r²SCAN predicts that Ge1 O6 Zr2 [Cm] has a lowest zone-center optical phonon frequency (negative if imaginary) of 112.1 cm⁻¹, an average ε∞ of 4.303 and a static refractive index n(0) averaged over directions of 2.074.

PET-MAD-S 1.6 (machine-learned potential) predicts that Cd3 S1 Se4 Zn2 [Imm2] has a lowest zone-center optical phonon frequency (negative if imaginary) of 37.81 cm⁻¹.

r²SCAN+rVV10 gives Pt3 S1 Se4 Te1 [Cm] a lowest zone-center optical phonon frequency (negative if imaginary) of 85.02 cm⁻¹.

SevenNet-0 (machine-learned potential) gives Al1 La1 Zn1 [Imm2] (ε_biax = +2% in the (001) plane) a lowest zone-center optical phonon frequency (negative if imaginary) of 47.42 cm⁻¹.

PET-OMat-S (machine-learned potential) gives kesterite-type CZTSe (ε_biax = +0.5% in the (100) plane) a lowest zone-center optical phonon frequency (negative if imaginary) of 57.77 cm⁻¹.

Stillinger-Weber (force field) gives Hg3 Te5 Zn2 [I-4m2] (uniaxially strained by -2.4% along [001]) a lowest zone-center optical phonon frequency (negative if imaginary) of 28.66 cm⁻¹.

HSE06 gives Ga1 Ni1 Pd1 Ti1 [F-43m] (at the lattice parameters of TiPdNiAl) a lowest zone-center optical phonon frequency (negative if imaginary) of 84.51 cm⁻¹.

r²SCAN predicts that stannite Ag2CdGeSe4 has a lowest zone-center optical phonon frequency (negative if imaginary) of 26.19 cm⁻¹, a phonon thermal conductivity perpendicular to the c-axis at room temperature of 0.600 W m-1 K-1 and a lattice thermal conductivity parallel to c (300 K) of 0.458 W m-1 K-1.

GGA-PBEsol predicts that MgZrIrTl [F-43m] has a lowest zone-center optical phonon frequency (negative if imaginary) of 117.6 cm⁻¹ and a signed birefringence (nε − nω) of 0.000.

GGA-PBEsol gives H2 Rb1 Si1 [C2] (ε_biax = +1% in the (100) plane) a lowest zone-center optical phonon frequency (negative if imaginary) of 55.47 cm⁻¹, an average ε∞ of 3.534 and a static refractive index n(0) averaged over directions of 1.880.

GGA-PBEsol predicts that Ir3 Mo1 Ti4 [I4/mmm] has a lowest zone-center optical phonon frequency (negative if imaginary) of 100.8 cm⁻¹, a phonon contribution to the basal-plane electrical resistivity at room temperature of 24.39 micro-ohm cm, a phonon resistivity ρph parallel to c at room temperature of 36.02 micro-ohm cm, a λ of 0.408 and a mean free path of electrons at room temperature of 5.921 nm.

GGA-PBEsol predicts that MoS3 (molybdenum trisulfide) [Pbcn] has a lowest zone-center optical phonon frequency (negative if imaginary) of 13.32 cm⁻¹.